bare monoclinic ZrO2(-111), top Zr atom (originally bonded to 6 O) carrying 1 CH3COO (the surface has 1 H on its O atoms), 1.33 nm² cell / r²SCAN+rVV10 / Zr Bader charge 2.72 e / overall QTAIM (Bader) charge of the ligands -0.73 e / outward atomic displacement of Zr 0.05 Å / shortest Zr–surface bond length 2.09 Å / remaining back-bond count of the Zr atom to the surface 6
bare wz-ZnO(10$\bar{1}$0), ligand transfer O* + CCl4 → O-CCl3* + Cl*, which hands Cl to a top Zn atom (originally bonded to 3 O), 1.34 nm² cell / RPBE//r²SCAN+rVV10 (remark: not checked against measurements) / adsorption energy before reaction (negative if bound) 0.17 eV
amorphous AlOF, reaction Al* + 3 F* + H2(g) → Al vacancy + AlHF2(g) + HF(g) at a top Al atom (originally bonded to 4 F and 2 O), in a rebuilt form of the surface, 1.39 nm² cell / ωB97M-V//r²SCAN+rVV10 (remark: r2SCAN+rVV10 missed its lab check on which materials etch; one site of one small amorphous model) / energy change of the overall reaction per etched atom 6.91 eV
N on O's site in amorphous In-Zn oxide (In:Zn = 1:3), charge -1, as a nitride ion, with N bonded to Zn at 1.87 Å, Zn at 1.94 Å, Zn at 1.97 Å, In at 2.08 Å / DFT-r2SCAN (remark: a learned potential made the glass) / highest harmonic vibrational frequency of the defect atoms (host fixed) 669 1/cm / Bader charge q$_{Bader}$ of that N -1.50 e
BaTiO$_3$(001) thin-film capacitor (polar tetragonal P4mm phase) with Rh-terminated RhAl(001) electrodes at zero bias (short circuit), 17 cation planes thick, ending in TiO2, CsCl-type RhAl strained to fit the film, abrupt single-domain model / r²SCAN+rVV10 (remark: not checked against measurements; the electrode is strained by up to 5.7%) / out-of-plane strain at the film center relative to bulk with the same in-plane lattice parameters -0.6 %
slab of Si$_{0.5}$Ge$_{0.5}$(100)-(2×1) with each dimer atom's dangling bond saturated by one H and a further 19.6 O atoms adsorbed per nm², removal of one surface atom as GeH(g), 1.23 nm² cell / r²SCAN+rVV10 (remark: not checked against measurements; a rebuilt layer, which a real surface needn't reach; an upper bound; one random arrangement of the alloy) / energy cost of removal at the easiest site found, with any ligands abstracted from the surface 2.48 eV
a 6-atom Mo cluster on bare α-Al2O3(0001), unreacted with the surface / HSE06+D3(BJ)//r²SCAN+rVV10 (remark: the same calculation in r2SCAN+rVV10 missed its lab check; the flat form isn't level) / energy of the heaped or upright form less the flat-lying form 0.24 eV
isolated neutral V–Rh diatomic system, lowest electronic state found, the interaction energy over the bare nuclei's repulsion / scalar-relativistic r²SCAN (remark: not checked against measurements) / screening function at an interatomic distance of 0.6 Å 0.0391 / screening function at an interatomic distance of 0.7 Å 0.0251 / screening function at an interatomic distance of 0.8 Å 0.0161